Task: estimate the HSE06 result for diffusion of interstitial Zn in hexagonal boron nitride (space group P6_3/mmc) (doubly positive).
Answer: migration barrier (within the (0 0 1) plane) 0.35 eV

Q: What does r²SCAN with HSE06 band edges give for the F_O defect in enstatite (magnesium metasilicate) (on the 8c site with fractional coordinates (0.19, 0.57, 0.98))?
A: The emission width at 300 K (hole capture at charge -1) is 0.96 eV.

Q: What does r2SCAN give for the C_N–F_i pair in GaN (gallium nitride) (remark: C_N–F_i(+1) can rearrange into a lower defect; the host may rearrange around C_N–F_i(+1); C_N–F_i can rearrange into a lower defect; F_i can rearrange into a lower defect)?
A: The binding energy (positive if they attract) (C_N(0) + F_i(+1) → C_N–F_i(+1)) is 2.03 eV.

Task: estimate the r²SCAN+rVV10 with HSE06 band edges result for In vacancy in AgCuInGaTe4 (space group I-4).
Answer: unpaired electrons (charge -2) 1 and unpaired electrons (charge -3) 0.00

Q: What does r²SCAN+rVV10 with HSE06 band edges give for the v_Zn defect in ordered ZnTe0.75Se0.25 (space group P-43m)?
A: The transition level above valence band (-1/-2) is 0.66 eV and the transition level below conduction band (-1/-2) is 1.43 eV.

Q: What does HSE06 give for Zn on Se's site in MgZnSe2 (space group Pmn21) (site 2a at 0 0.43 0.13)?
A: The transition level above valence band (+2/+1) is 1.58 eV, the transition level below conduction band (+2/+1) is 1.43 eV, the transition level above valence band (+1/0) is 1.97 eV, the transition level below conduction band (+1/0) is 1.04 eV, the transition level above valence band (0/-1) is 2.57 eV and the transition level below conduction band (0/-1) is 0.44 eV.

Q: What does r²SCAN with HSE06 band edges give for the C_O defect in orthorhombic-I hafnia (on the 8c site with fractional coordinates (0.13, 0.71, 0.37))?
A: The transition level above valence band (+4/+3) is 2.24 eV, the transition level below conduction band (+4/+3) is 3.73 eV, the transition level above valence band (+3/+1) is 2.81 eV, the transition level below conduction band (+3/+1) is 3.16 eV, the transition level above valence band (-1/-2) is 3.77 eV and the transition level below conduction band (-1/-2) is 2.20 eV.

Q: What does HSE06 give for the C_P–v_In pair in InP (indium phosphide) (remark: C_P–v_In(+3) can rearrange into a lower defect; C_P–v_In can rearrange into a lower defect; v_In(0) can rearrange into a lower defect; the host may rearrange around v_In(0); v_In can rearrange into a lower defect)?
A: The binding energy (positive if they attract) (C_P(-1) + v_In(0) + 4 h⁺ → C_P–v_In(+3)) is 2.73 eV.

Q: What does r2SCAN give for the v_Hf (q = 0) defect in B1 hafnium carbide (Hf-rich limit)?
A: The formation energy is 9.26 eV.

Task: estimate the r²SCAN+rVV10 result for the (010) surface of C5H5CoN5O3 (space group P-1) (ending in N over H, from the bulk band edges).
Answer: electron affinity 4.61 eV

Task: estimate the r2SCAN result for a neutral C vacancy in CaMg3(CO3)4 (space group R32) (site 9e at 0.46 0 0.5, C-rich).
Answer: change of net moment 0.0 μB

Q: What does r²SCAN with HSE06 band edges give for the v_S defect in N1 O1 S2 Y3 (space group C2/m) (site multiplicity 4, Wyckoff letter i, coordinates 0.22, 0, 0.15) (remark: further charges may be stable)?
A: The emission width at 300 K (electron capture at charge +2) is 0.43 eV.